r²SCAN predicts that the (110) surface plane of Ti3Te4 (C2/m, monoclinic) (film thickness 3.6 Å) has a mean nearest-neighbor separation of 2.675 angstrom, a slab thickness between the outermost nuclei of 2.778 angstrom and a shortest nearest-neighbor distance of 2.651 angstrom. r²SCAN gives the (100) surface plane of LaPd2Sn2 (C2/m, monoclinic) (film thickness 8.4 Å) a mean nearest-neighbor separation of 2.767 angstrom, a slab thickness between the outermost nuclei of 7.220 angstrom and a shortest nearest-neighbor distance of 2.605 angstrom. r²SCAN predicts that the (11-20) surface plane of SrGa5 (P6/mmm, hexagonal) (film thickness 4.6 Å) has a mean nearest-neighbor separation of 2.773 angstrom, a slab thickness between the outermost nuclei of 2.410 angstrom and a shortest nearest-neighbor distance of 2.588 angstrom. HSE06 predicts that the (10-10) surface of Rb2AuCl (R-3m) (6.8 Å film) has a mean nearest-neighbor separation of 3.215 angstrom, a slab thickness between the outermost nuclei of 6.932 angstrom and a shortest nearest-neighbor distance of 3.034 angstrom. r²SCAN predicts that the (0001) surface of RhPt2Al4 (R-3m) (13.7 Å film) has a mean nearest-neighbor separation of 2.541 angstrom, a slab thickness between the outermost nuclei of 11.90 angstrom and a shortest nearest-neighbor distance of 2.515 angstrom. HSE06 predicts that the (010) surface plane of MgZnSe2 (Pna21, orthorhombic) (film thickness 8.2 Å) has a mean nearest-neighbor separation of 2.442 angstrom, a slab thickness between the outermost nuclei of 6.605 angstrom and a shortest nearest-neighbor distance of 2.376 angstrom. r²SCAN gives the (001) surface of BaIrIn2 (Cmcm) (16.1 Å film) a mean nearest-neighbor separation of 2.835 angstrom, a slab thickness between the outermost nuclei of 14.95 angstrom and a shortest nearest-neighbor distance of 2.682 angstrom. HSE06 predicts that the (110) surface plane of Cs2AgFeCl6 (Fm-3m, cubic) (film thickness 10.7 Å) (remark: not the ground state) has a mean nearest-neighbor separation of 2.662 angstrom, a slab thickness between the outermost nuclei of 10.62 angstrom and a shortest nearest-neighbor distance of 2.252 angstrom.